DFT results

CuFeSb(11-20) surface in R3m, 6.1 Å thick film
functional: SOGGA
remark: doubtful: the cells may differ in a second way, such as a distortion that only some of them made, so their differences needn't come from the stated change
net moment: 0.85 μB per atom